{"compound": "bare (100)-oriented MgO surface", "system": "one impact of a neutral 5 eV H atom, incident along the normal, aimed at a point 0.1 Å from the highest Mg atom, on a line that passes 0.10 Å from Mg at the top and 0.09 Å from O 2.1 Å below the top, slab at 0 K", "method": "r2SCAN molecular dynamics", "remark": "not checked against measurements; one trajectory, not a mean", "kinetic energy of the scattered H [eV]": 4.37, "H energy retention on reflection [%]": 87.5, "exit angle of the scattered H from the surface normal [°]": 20, "scattering angle of reflected H relative to the incident direction [°]": 160}